Calculated properties

Task: estimate the ωB97X-D3(BJ) result for the gas-phase silylation Cu(iPr-amd) + SiH2Cl2 → Cu(SiHCl2) + HiPr-amd (HiPr-amd: N,N'-diisopropylacetamidine, iPr-amd: N,N'-diisopropylacetamidinate).
Answer: new Cu–Si bond length in the first product 2.24 angstrom, Cu-Si Mayer BO (bond formed, product 1) 1.05, Hirshfeld atomic charge of copper in product 1 0.28 e, length of the new hydrogen–nitrogen bond in the second reaction product 1.01 angstrom and Mayer bond order of the new H-N bond in the second product 0.98